Calculated properties

Crystal & Symmetry & Case & Theory & Result \\
\hline
platinum palladium selenide PtPdSe4 & C2/m, #12 & +1.5% (100) biaxial strain, out-of-plane dimension fixed & HISS & DOS near E_F (about ±0.2 eV) 0.199 states/eV per atom \\
VCo3 & Pm-3m & - & SevenNet-0 (machine-learned potential) & formation energy -0.2 eV per atom \\
indium gallium nitride InGa2N3 & P3m1, #156 & - & PBEsol+D3(BJ) & mean atomic volume 13 Å³/atom \\
ordered GaP0.2As0.4Sb0.4 & Imm2, #44 & - & r2SCAN & direction-averaged hole mass m_h (harmonic mean) 0.095 mₑ \\
potassium gallium germanide KGaGe & P63/mmc, #194 & - & r2SCAN & ρ 3.602 g/cc; mean nearest-neighbour distance 2.839 Å; lattice constant a 4.219 Å; c lattice constant 10.85 Å; average distance from the Ge site to its 3 nearest neighbors 2.436 Å \\
intermetallic La2CuAu & Amm2, #38 & - & vdW-DF-C09 & DOS near E_F (about ±0.2 eV) 0.846 states/eV per atom; average electron speed at the Fermi level 3.197 10⁵ m/s \\
KNa5H4F2 & Cm & - & r2SCAN & static k value 8 \\
cesium strontium magnesium sulfide Cs2SrMg2S4 & C2/m, #12 & (001)-plane biaxial strain: -1.6% & HSE06 & longest S–X distance (X = first-shell neighbor) 2.500 Å; out-of-plane strain normal to (001) 0.861 % \\
Sc2O2Te & P-3m1, #164 & - & MACE-MPA-0 (machine-learned potential) & lowest q = 0 optical phonon frequency ν_opt (minus sign if imaginary) 96.86 cm⁻¹ \\
intermetallic BaCu3 & R-3m, #166 & using the BaPt3 cell parameters & r2SCAN & c-axis resistivity–mean free path product 36.07 10⁻¹⁶ Ω m² \\
intermetallic Mn2Fe2PdCo & P2/m, #10 & - & optPBE-vdW & calculated band gap 0.0 eV \\
intermetallic Sc4AgAl3 & Pmmm, #47 & - & r2SCAN & mean atomic volume 20 Å³/atom \\
cesium zinc thallium fluoride CsZnTlF4 & I4mm, #107 & uniaxially strained by +2% along [001] & r2SCAN+SOC & elastic strain energy 0.762 meV/atom; axial stress under uniaxial loading (tensile positive) 0.649 GPa \\
ordered RbLiTe0.5Se0.5 & Imma, #74 & - & r2SCAN & longest Te–X distance (X = first-shell neighbor) 2.894 Å \\
tungsten sulfide WS3 & P6/mmm, #191 & - & PET-MAD-S 1.6 (machine-learned potential) & mean atomic volume 27 Å³/atom \\
titanium niobium selenide Ti2NbSe6 & R-3, #148 & - & HSE12s & DOS near E_F (about ±0.4 eV) 0.360 states/eV per atom \\